Formula; Symmetry; Case; Theory; Result; measured
GeBiSbSe4; R3m; -; rev-vdW-DF2; "ρ 6.442 g/cm^3; average nearest-neighbour interatomic distance 2.836 Å; a 4.077 Å; c-axis length 38.64 Å; avg. 1NN shell distance (Se site) 2.909 Å"; -
cobalt (Co); Fm-3m, no. 225; -; PBE; "ρ 9.020 g/cm^3; average nearest-neighbour interatomic distance 2.485 Å; a 3.514 Å; mean bond length between the Co site and its 12 nearest neighbours 2.485 Å"; density = 8.8 g/cm³ (fcc, 298 K), a = 3.544 Å (β, fcc, 298 K)
B1 zinc telluride; -; -; PBEsol; "ρ 7.082 g/cm^3; average nearest-neighbour interatomic distance 2.828 Å; a 5.656 Å; mean bond length between the Zn site and its 6 nearest neighbours 2.828 Å"; ZnTe (sphalerite, F-43m): density = 5645 kg/m³
TiNi5; F-43m; -; LDA; "ρ 8.627 g/cm^3; average nearest-neighbour interatomic distance 2.388 Å; a 6.405 Å; mean bond length between the Ti site and its 16 nearest neighbours 2.686 Å"; -
Fe3NiO; Pm-3m; -; PBEsol; "ρ 7.712 g/cm^3; average nearest-neighbour interatomic distance 2.023 Å; a 3.736 Å; mean bond length between the O site and its 6 nearest neighbours 1.868 Å"; -
VSnS4; Imma, no. 74; -; PBE; "ρ 3.738 g/cm^3; average nearest-neighbour interatomic distance 2.424 Å; a 6.643 Å; unit-cell edge length b 7.659 Å; c-axis length 10.40 Å; mean bond length between the V site and its 6 nearest neighbours 2.387 Å"; -
InNbO4; I-4m2; at 15 GPa; PBEsol; "ρ 5.876 g/cm^3; average nearest-neighbour interatomic distance 1.961 Å; minimum distance from In to any other atom 2.023 Å"; -
SrCaIrO4; I4mm, no. 107; -; PBE; "ρ 6.661 g/cm^3; average nearest-neighbour interatomic distance 2.098 Å; a 3.920 Å; c-axis length 12.46 Å; mean bond length between the Ir site and its 6 nearest neighbours 2.002 Å"; -
PbSi2Ge3; C222, no. 21; -; PBE; "ρ 5.289 g/cm^3; average nearest-neighbour interatomic distance 2.497 Å; a 5.842 Å; unit-cell edge length b 17.54 Å; c-axis length 5.896 Å"; -
GeGa3SbS7; P3m1, no. 156; -; rVV10; "ρ 4.153 g/cm^3; average nearest-neighbour interatomic distance 2.545 Å; a 3.718 Å; c-axis length 20.97 Å; mean bond length between the Ga site and its 6 nearest neighbours 2.581 Å"; -
NaIn3; Pm-3m, no. 221; -; PBEsol; "ρ 6.165 g/cm^3; average nearest-neighbour interatomic distance 3.271 Å; a 4.626 Å; mean bond length between the In site and its 12 nearest neighbours 3.271 Å"; -
SrCdO2; R-3m, no. 166; -; LDA; "ρ 6.769 g/cm^3; average nearest-neighbour interatomic distance 2.403 Å; a 3.485 Å; c-axis length 16.24 Å; mean bond length between the Cd site and its 6 nearest neighbours 2.380 Å"; -